Within HSE06 + spin-orbit coupling, n-type conduction in BaSn₂ (No. 164) is found to have a highest power factor normalised by the relaxation time at 300 K of 23 ×10¹⁰ W/(m K² s), a highest power factor normalised by the relaxation time at 600 K of 66 ×10¹⁰ W/(m K² s) and a highest power factor normalised by the relaxation time at 900 K of 110 ×10¹⁰ W/(m K² s).
N-type conduction in CaAu₂SnS₄ (No. 23) was studied in r2SCAN + spin-orbit coupling, where its highest power factor normalised by the relaxation time at 300 K equals 3.2 ×10¹⁰ W/(m K² s), its highest power factor normalised by the relaxation time at 600 K equals 7.8 ×10¹⁰ W/(m K² s) and its highest power factor normalised by the relaxation time at 900 K equals 12 ×10¹⁰ W/(m K² s).